ordered Si0.25Ge0.75O2 [No. 71], -1% (001) biaxial strain
functional: PET-OMat-S (machine-learned potential)
cell volume per atom: 9 Å^3/atom

CdSnO3 [No. 155], +1.6% (11-20) biaxial strain
functional: DFT-PBEsol
cell volume per atom: 13 Å^3/atom

β-Ge3N4
functional: DFT-PBE
cell volume per atom: 13 Å^3/atom

Sr2ZrSnO6 [No. 123]
functional: DFT-PBEsol
cell volume per atom: 14 Å^3/atom